Computed values

With r²SCAN, we obtain for cubic ReO3 an electrons per atom (filled shells, Re 5d) of 4.1, a band centre from the Fermi level (filled shells, Re 5d) of -6.06 eV, an electrons per atom (filled shells, O 2p) of 4.8 and a band centre from the Fermi level (filled shells, O 2p) of -4.92 eV.
With r²SCAN, we obtain for La6CoIn2C (space group R-3) a states at the Fermi level of 0.71 per eV per atom.
With r²SCAN, we obtain for In5AgTi4 (space group P4/mmm) a plasma frequency of 2.71 eV, a rms Fermi velocity of 3.03 ×10⁵ m/s, a resistivity times mean free path of 22.4 ×10⁻¹⁶ Ω m², a lowest plasma frequency of 1.34 eV, a highest plasma frequency of 3.18 eV and a resistivity times mean free path along best axis of 16.8 ×10⁻¹⁶ Ω m².
Calculations on In2Au2Sr (space group P4/nmm) with r²SCAN yield a states at the Fermi level of 0.43 per eV per atom.
With r²SCAN, we obtain for Sc10Ge4N3 (space group I4/mmm) a reflectance (450 nm) of 39 %, a reflectance (550 nm) of 38 %, a reflectance (633 nm) of 36 % and a reflectance (650 nm) of 34 %.
With r²SCAN, we obtain for Sr2LaPd (space group P4/nmm) a quadrupole coupling size (Pd) of 70.1 MHz and a highest NQR line (Pd) of 21.0 MHz.
Calculations on Sb3O7 (space group Imma) with r²SCAN yield a states at the Fermi level per eV per atom of its element (Sb 5s) of 0.066, a states at the Fermi level per eV per atom of its element (Sb 5p) of 0.012 and a states at the Fermi level per eV per atom of its element (O 2p) of 0.039.
Calculations on SnZnLa2S5 (space group Cmc21) with r²SCAN yield an electrons per atom (filled shells, La 5d) of 1.7, an electrons per atom (filled shells, La 4f) of 0.2, a band centre from the valence band top (filled shells, La 4f) of -2.39 eV, an electrons per atom (filled shells, Zn 3d) of 10, a band centre from the valence band top (filled shells, Zn 3d) of -7.05 eV and an electrons per atom (filled shells, Sn 5s) of 1.9.
With r²SCAN, we obtain for EuBa2O4 (space group I4/mmm) a nearest neighbours (Eu–O) of 2.19 Å and a nearest neighbours (Ba–O) of 2.53 Å.
Calculations on ScYGeSe (space group R3m) with r²SCAN yield a field gradient Vzz (Ge) of -0.52 ×10²¹ V/m², a field gradient's asymmetry (Ge) of 0.00, a quadrupole coupling size (Ge) of 2.48 MHz, a highest NQR line (Ge) of 0.413 MHz, a field gradient Vzz (Se) of -1.73 ×10²¹ V/m² and a field gradient's asymmetry (Se) of 0.00.
Calculations on Sn3Pt4NiCa2 (space group P-4m2) with r²SCAN yield an absorption of a small sphere in water (400 to 700 nm) of 25 μm²/μm³ and an absorption of a small sphere in water (700 to 1350 nm) of 5.8 μm²/μm³.
Calculations on TlRbCsCl3 (space group P21/m) with r2SCAN+rVV10 yield a computed least direct gap with spin-orbit coupling of 3.56 eV.